r2SCAN+U gives Ni2HfO5 (Cmcm) a net magnetization of 0.25 μB/atom.

r²SCAN predicts that orthorhombic Co<sub>2</sub>FeB (No. 62) has a self-consistent r2SCAN anisotropy field of 0.9 T, a magnetic hardness parameter κ (self-consistent r2SCAN) of 0.50, an upper bound on the magnetic energy product calculated self-consistently with r²SCAN of 578 kJ/m³ and a magnetization μ_0M (r2SCAN) of 1.70 T.

r2SCAN+rVV10 gives Pb2TiO5 (P1) a theoretical bandgap energy of 0.00 eV.

r²SCAN gives orthorhombic Ti<sub>2</sub>Cu<sub>2</sub>BaKS<sub>6</sub> (No. 38) (remark: the magnetic order is undecided) a net magnetization of 0.08 μB/atom.

r²SCAN predicts that cubic magnesium selenide (No. 215) has a shear modulus G of 15 GPa and a Young's modulus (Y) of 37 GPa.

r²SCAN predicts that orthorhombic Rh<sub>3</sub>Fe<sub>2</sub>Nb (No. 65) has a D<sub>calc</sub> of 10.46 g/cc, a decomposition energy ΔE<sub>d</sub> (compound minus competing phases) of 21 meV atom⁻¹, a cohesion energy of 5.71 eV/atom and a DOS at E<sub>F</sub> of 0.58 per eV per atom.

r2SCAN+U predicts that Ti5O8 (Cmc21) has a formation energy per atom of -3.18 eV/atom.

r2SCAN+rVV10 predicts that ZnGaPO (Pna21) has a net magnetization of 0.00 μB/atom.